Simulation summary

[rev-vdW-DF2] NbP6O12 (R-3), +1.2% biaxial strain in the (0001) plane: volume = 14.8 Å³ per atom
[DFT-r2SCAN] bismuth thallium fluoride (BiTlF6) (R-3): volume = 17.0 Å³ per atom
[DFT-PBEsol] Fe-Ni compound Fe3Ni7 (C2/m): volume = 10.6 Å³ per atom
[PET-OMat-S (machine-learned potential)] NaLaNiCuAs2 (P-6m2), under biaxial strain of +0.8% in the (0001) plane: volume = 20.8 Å³ per atom